With r2SCAN+rVV10, we obtain for Ga2SeS in P-6m2 ((0001) in-plane biaxial strain of -3.6%, no out-of-plane cell relaxation) a hole mass (harmonic mean over directions) of 0.408 m_e, an energy relative to the unstrained cell of 30.35 meV/atom and a mean in-plane stress, positive in tension of -6.152 GPa.

Calculations on a 2D slab of W3S5Te (under an in-plane biaxial strain of +1.5%) with r2SCAN (remark: doubtful) yield an ionization potential of 5.22 eV.

Calculations on ScV2N2Br in P-6m2 (+3% uniaxial strain along [1-100]) with PW91 yield a theoretical band gap of 0.00 eV.

With EAM (force field), we obtain for AgCuAl2 in P-6m2 (-1% biaxial strain in the (0001) plane) (remark: doubtful: it relaxed to a cell whose proportions differ from the given one's by over 8%; without LO-TO splitting) a top optical phonon of 272 cm⁻¹.

With PET-OMat-S (machine-learned potential), we obtain for Ge3Si3N8 in R-3m an energy of formation of -0.43 eV per atom.

With r2SCAN, we obtain for GaAl2Sb3 in P3m1 a theoretical band gap of 0.75 eV.

Calculations on FePtNi2 in Pmmm with EAM (force field) yield a volume of 11.5 Å³ per atom.

Calculations on Ag2Cu3NiSn2 in Amm2 with PBE yield a density of states within about 0.2 eV of the Fermi level of 0.398 states/eV per atom.